First-principles data

Within r2SCAN, WMo₃Se₈ [No. 187] is found to have an electronic dielectric permittivity ε_el (r2SCAN meta-GGA) of 12.59. Within r2SCAN, a neutral vacancy on the Ag sublattice in Ag₂BeGeSe₄ [No. 82] (Ag-rich) is found to have an energy of formation of 0.7 eV.